DFT results

According to r²SCAN+rVV10 shifted to the HSE06 gap, Ba5PtAs2O (Cmc21) has a static refractive index n(0) of 3.03, an electronic dielectric constant of 9.15, a real part of the complex refractive index at 589 nm of 3.45, an optical anisotropy Δn in the long-wavelength limit of 0.323, a refractive-index anisotropy at 589 nm of 0.250 and a direct absorption edge (α = 1 μm⁻¹) of 1.29 eV. At the r²SCAN+U level, FeZn₂SbO₆ (P2₁/m) shows a splitting between the top valence band and the next same-spin band of 0.00 eV. According to DFT (r2SCAN), Nb₁₄ZrHf (Cmmm) has a ⟨V_Bader⟩(Hf) of 17.1 Å³, a ⟨V_Bader⟩(Zr) of 16.1 Å³ and a ⟨V_Bader⟩(Nb) of 18.8 Å³. According to r²SCAN+rVV10, Rb2AgICl4 (C2/c) has a ⟨V_Bader⟩(Rb) of 28.5 Å³, a ⟨V_Bader⟩(Ag) of 30.5 Å³, a ⟨V_Bader⟩(I) of 45.1 Å³ and a ⟨V_Bader⟩(Cl) of 35.4 Å³. According to DFT (r2SCAN), V₅Ge₂Si (I4/mcm) has a cell volume per atom of 13.4 A^3/atom. At the r²SCAN + spin-orbit coupling level, Bi₃O₄Cl (C2/c) shows a r2SCAN band gap with spin-orbit coupling of 2.75 eV. Experiment gives it an optical gap of 2.79 eV (powder, indirect). At the r²SCAN+U level, BaGa3Cr9O19 (P63mc) shows a m*_DOS (electrons) of 3.1 m_0, an effective conduction band density of states (300 K) of 1.3e+20 cm⁻³, an energy offset of the next same-spin conduction band of 0.00 eV, a hole DOS mass mdh of 14 m_0, an effective density of states for holes at T = 300 K of 1.3e+21 cm⁻³ and a splitting between the top valence band and the next same-spin band of 0.00 eV. According to DFT (r2SCAN), Cr₅Se₈ (C2/m) has a fractional change in magnetic moment per fractional change in volume of 0.43 and a bulk modulus under hydrostatic loading of 40.3 GPa. At the DFT (r2SCAN) level, AuPd₈Ge₂ (Immm) shows a formation energy from the elements of -0.32 eV atom⁻¹. At the DFT (r2SCAN) level, SnRh₅Y₂B₂ (P4/mbm) shows a reflectance at a wavelength of 450 nm of 45 %, a reflectance at a wavelength of 550 nm of 48 %, a reflectance at a wavelength of 633 nm of 47 % and a reflectance at a wavelength of 650 nm of 47 %. According to DFT (r2SCAN), AmCs₄O₄ (C2/m) has a convex hull distance ΔE_hull of 0.0 meV atom⁻¹, a cohesive energy Ec of 3.68 eV atom⁻¹, a density ρ of 6.19 g/cm3 and a formation energy with SOC of -1.903 eV atom⁻¹. At the r²SCAN+rVV10 shifted to the HSE06 gap level, BaSi2As2 (P42mc) shows a static refractive index n(0) of 3.28, an electronic dielectric constant of 10.8, a real part of the complex refractive index at 589 nm of 4.05, an optical anisotropy Δn in the long-wavelength limit of 0.254, a refractive-index anisotropy at 589 nm of 0.518 and a direct absorption edge (α = 1 μm⁻¹) of 1.84 eV.